AlPb3 in Pm-3m
functional: EAM (force field)
remark: doubtful: the cell and its end members may not have kept one structure
energy of mixing from Pb and Al in the Fm-3m structure: 158.2 meV/atom